Computed values

monoclinic GeHfO₆Si (P2, #3) was studied in HSE06@PBE, where its theoretical smallest direct gap equals 6.369 eV. Within r2SCAN, tetragonal GeSc₂Se₂Te₂ (I4̄m2, #119) (-3.6% biaxial strain in the (001) plane, other dimensions held) is found to have a theoretical smallest direct gap of 0.657 eV. ScAlO3 (R3m) was studied in LDA, where its theoretical smallest direct gap equals 4.268 eV. LaAlO3 (P3m1) was studied in GW (G₀W₀@PBE), where its theoretical smallest direct gap equals 3.861 eV. In experiments on LaAlO3 (perovskite, R-3c), the band gap is 5.6 eV. Sc6InAlN8 (P-42m) was studied in HSE06, where its theoretical smallest direct gap equals 3.466 eV. Within r²SCAN+D3(BJ), wurtzite InSb (P63mc) is found to have a theoretical smallest direct gap of 0.161 eV. Experimentally, InSb (sphalerite, F-43m) has a band gap of 0.17 eV (300 K, direct). Within PBEsol, orthorhombic ordered ZnS₀.₂Se₀.₄Te₀.₄ (Imm2, #44) (-2.4% uniaxial strain along [100], other dimensions held) is found to have a theoretical smallest direct gap of 0.923 eV. monoclinic Ca₂O₆PtZr (C2/m, #12) (on the lattice of Ca2TiPtO6) was studied in PBEsol, where its theoretical smallest direct gap equals 1.843 eV.